{"compound": "single cobalt atom substituted into the ruthenium lattice 0.7 Å beneath the (10-10) face", "method": "RPBE on rescaled rev-vdW-DF2 geometries", "remark": "the same calculation in rev-vdW-DF2 missed its lab check on pure metals; its moment differs between functionals, so its structure may too", "substitution energy (Co taken from ferromagnetic solid Co, Ru returned to solid Ru) [eV]": 0.12}
{"compound": "Hf_Ni in NiSi(010) (Ni/Si-terminated, site depth 5.0 Å)", "system": "lattice constants ordered b < a < c", "method": "rev-vdW-DF2", "remark": "this method missed its lab check on pure metals", "substitution energy (Hf taken from solid Hf, Ni returned to ferromagnetic solid Ni) [eV]": 2.16}
{"compound": "Na_W in a-W39Si23N38", "system": "mean value over the sites sampled", "method": "RPBE on r2SCAN geometries", "remark": "not checked against measurements; a learned potential made the glass", "substitution energy (against bulk Na and bulk W) [eV]": 0.78}
{"compound": "Ta substituting for one Si atom 5.1 Å below the Si-terminated (021) surface of TiSi2 in the C49 structure", "system": "cell axes ordered a < c < b", "method": "r2SCAN+rVV10 on rescaled rev-vdW-DF2 geometries", "remark": "the same calculation in rev-vdW-DF2 missed its lab check on pure metals; the real surface would probably be partly covered by its own adatoms", "substitution energy (Ta taken from solid Ta, Si returned to solid Si) [eV]": 2.33}
{"compound": "single substitutional H impurity in the surface plane of Rh(110)", "system": "including vacancy formation, with H sitting at the side of the vacancy", "method": "RPBE on rescaled rev-vdW-DF2 geometries", "remark": "the same calculation in rev-vdW-DF2 missed its lab check on pure metals", "substitution energy (H taken from gaseous ½ H2, Rh returned to solid Rh) [eV]": 0.22, "segregation energy (from the like site 5.2 Å deep, negative if this site is favored) [eV]": -1.31}
{"compound": "Ir in place of one Al atom 2.2 Å below the Al/Rh-terminated RhAl(110) surface", "method": "BEEF-vdW on rescaled rev-vdW-DF2 geometries", "remark": "the same calculation in rev-vdW-DF2 missed its lab check on pure metals", "substitution energy (Ir taken from solid Ir, Al returned to solid Al) [eV]": 3.33, "segregation energy (from the like site 4.3 Å deep, negative if this site is favored) [eV]": -0.20}
{"compound": "substitutional Ir at a top-layer Si site of the Si-terminated tetragonal WSi2(112) surface", "system": "Ir moves off-site on relaxation", "method": "r2SCAN+rVV10 on rescaled rev-vdW-DF2 geometries", "remark": "the same calculation in rev-vdW-DF2 missed its lab check on pure metals; metastable, as the impurity lies over 1 eV lower away from the site", "substitution energy (Ir taken from solid Ir, Si returned to solid Si) [eV]": 1.01, "segregation energy (from the like site 4.4 Å deep, negative if this site is favored) [eV]": -1.54}
{"compound": "one As atom replacing one Si atom 5.3 Å under the Si-terminated (021) face of ZrSi2", "system": "lattice parameters c < a < b", "method": "r2SCAN+rVV10 on rescaled rev-vdW-DF2 geometries", "remark": "the same calculation in rev-vdW-DF2 missed its lab check on pure metals", "substitution energy (As taken from gaseous AsH3 minus 3/2 H2, Si returned to solid Si) [eV]": -0.88}